DFT results

With r2SCAN (Freysoldt), we obtain for a vacancy on a four-coordinated site in the polar phase of HfO2 for Δμ(O) = −4.13 eV (remark: Fermi level 2 eV below the conduction edge) a ΔEf of 2.29 eV.